DFT-HSE06 predicts that W4Gd2O15 (space group P21/c) has a computed band gap of 5.48 eV.

DFT-r2SCAN gives dinickel nitride (space group P4/mmm) a shear modulus of 85 GPa and a Young's modulus of 229 GPa.